Computed values

Calculations on neutral V_Ru in B2 RuAl (32-atom simulation cell, Al-rich chemical potentials) with TPSS (remark: doubtful: it includes the strain energy of another functional's geometry) yield an energy of formation of 0.57 eV.
With DFT-PBE, we obtain for neutral V_O (6-fold site) in Sr2RuNbO6 (I4/m, no. 87) (30-atom simulation cell, with respect to the elemental phases) an energy of formation of 4.67 eV.
Calculations on neutral V_Ti (site 2 of 3) in Ti4Ge3Si5 (C2, no. 5) (36-atom simulation cell, with respect to the elemental phases) with DFT (LDA) (remark: doubtful: it includes the strain energy of another functional's geometry) yield an energy of formation of 3.86 eV.
Calculations on neutral H_i in BaSb2O6 (P-31m, no. 162) (27-atom simulation cell, with respect to the elemental phases) with PBEsol+D3(BJ) (remark: doubtful: it includes the strain energy of another functional's geometry) yield an energy of formation of 0.73 eV.
With DFT-PBEsol, we obtain for neutral Li_i in K2TaNbO6 (P4/mmm, no. 123) (30-atom simulation cell, with respect to the elemental phases) an energy of formation of -0.47 eV.
With DFT-r2SCAN, we obtain for a neutral Pd interstitial in MnP-type PdSi (Pnma) (32-atom cell, Si-rich) (remark: doubtful: it includes the strain energy of another functional's geometry) an energy of formation of 2.52 eV.
With r²SCAN+D3(BJ)-ATM, we obtain for neutral V_Al (site 3 of 3) in Ga3Al3AsSb5 (P1, no. 1) (24-atom simulation cell, with respect to the elemental phases) (remark: doubtful) an energy of formation of 2.44 eV.
With PET-OMat-S (machine-learned potential), we obtain for neutral V_Si (site 2 of 3) in Sn2GeSi3N8 (Pm, no. 6) (28-atom simulation cell, with respect to the elemental phases) an energy of formation of 9.13 eV.